crystal, symmetry, system, theory, remark, result
a-Ga-Zn-O (cation ratio Ga:Zn = 1:5), -, "Ga atom (neighbours O at 1.82, 1.83, 1.87 and 1.90 Å; nearest metal Zn at 2.83 Å; 4.61 Å from the defect) at an O vacancy holding one H (charge 0; as H on metal; the missing O was bonded to 4 Zn; nearest metals Zn at 1.9 Å, Zn at 1.9 Å, Zn at 2.2 Å, Zn at 2.7 Å and Zn at 2.9 Å)", r2SCAN meta-GGA, not checked against measurements; a learned potential made the glass; it may ionize in a larger cell; this method's Ga and In couplings were 30 to 70% too small in two measured radicals; the isotropic part lacks core polarization; this form is never the stable one in HSE06, isotropic ⁶⁹Ga hyperfine coupling 59.5 MHz; principal ⁶⁹Ga hyperfine value (smallest in size) 58.1 MHz; principal ⁶⁹Ga hyperfine value (middle in size) 58.3 MHz; principal ⁶⁹Ga hyperfine value (largest in size) 62.0 MHz
monoclinic GaInO4Zn, P2/m, "W–Li defect pair (WIn–LiZn), Ga and Zn ordered in rows, charge 0, spin 1, on the In site with 6 O at a mean 2.19 Å, about C1 symmetry, nucleus: In with 6 O at 2.14 to 2.24 Å, 3.35 Å from the atom with the most spin", HSE06 hybrid DFT, sensitive to the k-mesh; the isotropic part lacks core polarization, principal ¹¹⁵In hyperfine value (smallest in size) 230 MHz; principal ¹¹⁵In hyperfine value (middle in size) 231 MHz; principal ¹¹⁵In hyperfine value (largest in size) 238 MHz
baddeleyite (O2Zr), -, "Ta–Mg defect pair (TaZr–MgZr), charge -2, spin 1/2, about C1 symmetry, nucleus: O with 3 Zr at 2.13 to 2.27 Å and 1 Ta at 2.19 Å, 2.19 Å from the atom with the most spin", r²SCAN on HSE06 geometries, -, quadrupole coupling eQVzz/h of ¹⁷O -1.15 MHz; net spin on the atom (in its Voronoi cell) 0.038 electrons
antiferrodistortive O3SrTi, -, "Cu on the Ti site (CuTi), net spin 2 μB at charge -1 and 1 μB at charge -2", DD-r²SCAN, "depends on the cell's size; may include a distortion of the host itself; such barriers missed their lab check, and real ones can be far lower", Marcus capture barrier (electron capture at charge -1) 0.33 eV; classical capture barrier from the configuration-coordinate curves (hole capture at charge -2) 0.13 eV; Marcus capture barrier (hole capture at charge -2) 0.10 eV
"Be-doped SiGe (F-43m, 7.3×10²⁰ cm⁻³, 3.12% of Ge sites substituted)", -, "ordered alloy, periodic array of neutral dopants, at the undoped r2SCAN lattice, no spin-orbit coupling", HSE06 on r²SCAN geometries, this method missed its lab check, optical effective mass (undoped host with as many holes in rigid bands) 0.349 m_e; unscreened plasma energy (undoped host with as many holes in rigid bands) 2.41 eV
Ir(cod)Cp adsorbed on Ir(111) precovered with 7.4 O per nm², -, "1.61 nm² cell, cod: 1,5-cyclooctadiene", rev-vdW-DF2, -, net Bader charge on the adsorbate 0.53 e; work function change on adsorption -1.66 eV; highest harmonic wavenumber of the adsorbate 3156 cm-1
zincblende BP, -, Ba on the B site (BaB), r2SCAN meta-GGA, -, "distance from the Ba atom to its nearest neighbour, P (charge +1) 2.50 Å; displacement of the Ba atom from the lattice site (charge +1) 0.74 Å; distance from the Ba atom to its nearest neighbour, P (charge 0) 2.53 Å; displacement of the Ba atom from the lattice site (charge 0) 0.76 Å; distance from the Ba atom to its nearest neighbour, P (charge -1) 2.59 Å; displacement of the Ba atom from the lattice site (charge -1) 0.74 Å"
2H-MoSe2 (P63/mmc) substitutionally doped with phosphorus to 3.2×10²⁰ cm⁻³ (1% of the selenium sites), -, "bulk layered crystal, periodic array of neutral dopants, at the undoped r2SCAN+rVV10 lattice", r²SCAN on r²SCAN+rVV10 geometries, the same calculation in HSE06 missed its lab check, change from spin-orbit coupling in the optical effective mass (undoped host with as many holes in rigid bands) -1 %